Simulation summary

compound	system	functional	remark	ground-state Bader charge of Ta [e]	Bader charge of Ta with the core hole (hole charge included) [e]
clean (110) surface of tantalum	surface Ta atom (bonded to 10 Ta, and to 2 O of the adsorbate; 0.1 Å above the adsorbate-free surface's top heavy atom) beside reacted O2 (split into 2 × O (on Ta)), at a coverage of 0.81/nm²	r²SCAN on r²SCAN+rVV10 geometries	other products may be lower	0.78	0.11